Simulation summary

r2SCAN with HSE06 band edges gives Al on the Hf site in Hf3GeO8 in #215 (in the growth regime where the defect forms most readily) a formation energy at the VBM for charge state 0 of 2.63 eV and a formation energy at the VBM for charge state -1 of 3.95 eV.

r2SCAN with HSE06 band edges predicts that Ni on the Ga site in BaGa4O7 in #31 (4b (0.25 0.19 0.48), allowed μi giving the lowest defect E_form) has a formation energy at the VBM for charge state +3 of -0.01 eV.

r2SCAN with HSE06 band edges gives a Hf-on-Si antisite defect in Na2HfSi2O7 in #2 (2i site at (0.19, 0.56, 0.66), under the growth conditions most favorable for the defect) a formation energy at the VBM for charge state +1 of 0.68 eV, a formation energy at the VBM for charge state 0 of 1.90 eV, a formation energy at the VBM for charge state -1 of 8.09 eV and a formation energy at the VBM for charge state -2 of 14.51 eV.

r2SCAN with HSE06 band edges gives Dy on the Hf site in ordered Hf0.875Ti0.125O2 in #1 (1a site (0.97, 0.99, 0.49), most favorable growth conditions for the defect) a formation energy at the VBM for charge state 0 of 1.88 eV and a formation energy at the VBM for charge state -1 of 2.76 eV.

r2SCAN with HSE06 band edges gives the Ge self-interstitial in γ-Mg2GeO4 (in the growth regime where the defect forms most readily) (remark: further charges may be stable) a formation energy at the VBM for charge state +3 of -2.39 eV and a formation energy at the VBM for charge state +2 of -0.77 eV.

r2SCAN with HSE06 band edges predicts that interstitial Zn in beta-Zn2P2O7 in C2/m (in the growth that favours it most) (remark: further charges may be stable) has a formation energy at the VBM for charge state +1 of 0.08 eV.

r2SCAN with HSE06 band edges predicts that Mn on Pt's site in BaLa2PtO5 in P4/mbm (in the growth that favours it most) has a formation energy at the VBM for charge state +1 of -0.34 eV and a formation energy at the VBM for charge state 0 of 1.44 eV.

r2SCAN with HSE06 band edges predicts that Nb on the Zr site in ordered PbZr0.8Ti0.2O3 in #8 (2a site (0.45, 0, 0.32), most favorable growth conditions for the defect) (remark: further charges may be stable) has a formation energy at the VBM for charge state +1 of -2.55 eV.

r2SCAN with HSE06 band edges gives Si on Al's site in delafossite AgAlO2 in R-3m (in equilibrium with the phases into which the crystal would decompose) (remark: further charges may be stable) a formation energy at the VBM for charge state +1 of -0.28 eV.

r2SCAN with HSE06 band edges predicts that S on the N site in Mg2VN3 in #36 (8b (0.15 0.18 0.58), allowed μi giving the lowest defect E_form) (remark: further charges may be stable) has a formation energy at the VBM for charge state +1 of -0.33 eV.

r2SCAN with HSE06 band edges gives Mg on the Sc site in Ba2ScSbO6 in #225 (in the growth regime where the defect forms most readily) (remark: further charges may be stable) a formation energy at the VBM for charge state 0 of 0.80 eV.

r2SCAN with HSE06 band edges predicts that a Sc-on-Al antisite defect in Sr6Sc2Al4O15 in #5 (Wyckoff 4c, x = 0.19, y = 0.04, z = 0.76, in the chemical potential limit that most favors the defect) (remark: further charges may be stable) has a formation energy at the VBM for charge state 0 of 0.91 eV.

r2SCAN with HSE06 band edges gives W on the Ta site in LiTa3O8 in #15 (Wyckoff 4e, fractional coordinates (0, 0.67, 0.25), defect formation energy minimized over allowed chemical potentials) a formation energy at the VBM for charge state +1 of -3.08 eV, a formation energy at the VBM for charge state 0 of 0.72 eV, a formation energy at the VBM for charge state -1 of 4.88 eV and a formation energy at the VBM for charge state -2 of 9.57 eV.

r2SCAN with HSE06 band edges predicts that an O-on-N antisite defect in Zr2ON2 in #1 (1a site (0.49, 0.8, 0.52), most favorable growth conditions for the defect) has a formation energy at the VBM for charge state 0 of 0.55 eV.

r2SCAN with HSE06 band edges predicts that Nb on the Zr site in ordered Hf0.75Zr0.25O2 in #1 (in the growth regime where the defect forms most readily) has a formation energy at the VBM for charge state +1 of -3.40 eV, a formation energy at the VBM for charge state 0 of 0.54 eV and a formation energy at the VBM for charge state -1 of 4.93 eV.

r2SCAN with HSE06 band edges predicts that Mn on the Sn site in cubic perovskite BaSnO3 (in the growth regime where the defect forms most readily) (remark: further charges may be stable) has a formation energy at the VBM for charge state 0 of 0.96 eV.

r2SCAN with HSE06 band edges gives the W self-interstitial in Ba2WO3F4 in #9 (in the growth regime where the defect forms most readily) (remark: further charges may be stable) a formation energy at the VBM for charge state 0 of 5.52 eV.

r2SCAN+rVV10 with HSE06 band edges gives Mo on the vanadium site in V2O3(SeO3)2 in #14 (Wyckoff 4e, fractional coordinates (0.04, 0.17, 0.43), defect formation energy minimized over allowed chemical potentials) (remark: further charges may be stable) a formation energy at the VBM for charge state +1 of -2.11 eV and a formation energy at the VBM for charge state 0 of 0.39 eV.

r2SCAN with HSE06 band edges gives Y on the Ba site in BaLa2ZnO5 in #140 (in the growth regime where the defect forms most readily) (remark: further charges may be stable) a formation energy at the VBM for charge state +1 of -0.77 eV.

r2SCAN+rVV10 with HSE06 band edges predicts that interstitial F in BaTe2F10 in C2/c (in the growth that favours it most) has a formation energy at the VBM for charge state +1 of -0.55 eV.

r2SCAN with HSE06 band edges gives interstitial O in BiScO4 in Cmmm (in equilibrium with the phases into which the crystal would decompose) a formation energy at the VBM for charge state +2 of 0.75 eV and a formation energy at the VBM for charge state +1 of 0.80 eV.

r2SCAN with HSE06 band edges gives Co on the Al site in 4H-AlN (Wyckoff position 2b at (1/3, 2/3, 0.25), growth conditions that minimize the defect formation energy) a formation energy at the VBM for charge state +2 of 0.53 eV.

r2SCAN with HSE06 band edges gives C on the O site in Ag2Ta4O11 in #167 (Wyckoff position 36f (0.03, 0.28, 0.53), chemical potentials set by the host's decomposition products) (remark: further charges may be stable) a formation energy at the VBM for charge state +4 of -0.73 eV and a formation energy at the VBM for charge state +3 of 1.92 eV.

r2SCAN with HSE06 band edges gives F on the O site in monoclinic ZnWO4 (4g site at (0.28, 0.39, 0.06), under growth conditions most favorable to the defect) (remark: further charges may be stable) a formation energy at the VBM for charge state 0 of 0.66 eV.

r2SCAN with HSE06 band edges predicts that O on F's site in BaZnAsF in P4/nmm (in the growth that favours it most) has a formation energy at the VBM for charge state 0 of 0.67 eV and a formation energy at the VBM for charge state -1 of 0.70 eV.

r2SCAN with HSE06 band edges gives Cr on the Sn site in rutile SnO2 (in the growth regime where the defect forms most readily) a formation energy at the VBM for charge state +2 of -0.44 eV, a formation energy at the VBM for charge state +1 of -0.25 eV and a formation energy at the VBM for charge state 0 of 0.92 eV.

r2SCAN with HSE06 band edges predicts that Nb on the Ti site in ordered Hf0.75Ti0.25O2 in #2 (in the growth regime where the defect forms most readily) (remark: further charges may be stable) has a formation energy at the VBM for charge state +1 of -3.51 eV, a formation energy at the VBM for charge state 0 of 0.35 eV and a formation energy at the VBM for charge state -1 of 5.89 eV.

r2SCAN with HSE06 band edges gives Pm on the Sn site in TiSn2O4 in #135 (in the growth regime where the defect forms most readily) (remark: further charges may be stable) a formation energy at the VBM for charge state +1 of 0.35 eV.

r2SCAN with HSE06 band edges gives a Nb-on-Al antisite defect in monoclinic AlNbO4 in #12 (in the growth regime where the defect forms most readily) (remark: further charges may be stable) a formation energy at the VBM for charge state +2 of -6.85 eV, a formation energy at the VBM for charge state +1 of -3.06 eV, a formation energy at the VBM for charge state 0 of 1.28 eV and a formation energy at the VBM for charge state -1 of 5.86 eV.

r2SCAN with HSE06 band edges gives interstitial Ba in LiBa2ReN4 in P21/m (in the growth that favours it most) (remark: further charges may be stable) a formation energy at the VBM for charge state +2 of -1.89 eV, a formation energy at the VBM for charge state +1 of 0.73 eV and a formation energy at the VBM for charge state 0 of 3.50 eV.

r2SCAN+rVV10 with HSE06 band edges predicts that a missing Ge atom in ordered GeTe0.875Se0.125 in #160 (9b (0.16 0.84 0.83), allowed μi giving the lowest defect E_form) has a formation energy at the VBM for charge state 0 of 0.05 eV, a formation energy at the VBM for charge state -1 of 0.05 eV and a formation energy at the VBM for charge state -2 of 0.05 eV.

r2SCAN with HSE06 band edges gives Pb on the Bi site in tetragonal scheelite BiVO4 (in the growth regime where the defect forms most readily) a formation energy at the VBM for charge state +1 of 0.16 eV.